Simulation summary

1. orthorhombic MgCoGa$_3$ in Pnma, orthorhombic: r2SCAN mean interband ε2 from 800 to 2500 nm 45
2. CoNi4Cu in P4/mmm: r2SCAN mean interband ε2 from 800 to 2500 nm 38
3. HfTi5C4 in C2/m: r2SCAN mean interband ε2 from 800 to 2500 nm 34
4. tetragonal LaZrRh in P4/nmm, tetragonal: r2SCAN mean interband ε2 from 800 to 2500 nm 22